Simulation summary

| Compound | System | Method | Remark | N 1s core-level binding energy (CLBE, from the surface's pre-adsorption vacuum level, aligned to one measured peak) [eV] |
|---|---|---|---|---|
| amorphous InGaZnO₄ with 6.9 OH groups/nm² | N atom (bonded to 3 H, and to Ga of the surface; donating an H bond to O) of intact adsorbed NH3, 0.86 nm⁻² coverage | PBEsol ΔSCF on r²SCAN+rVV10 geometries | its lab check passed, but had no case like this; one small patch, and a learned potential made the glass; the surface is metastable, as it has a lower form | 405.22 |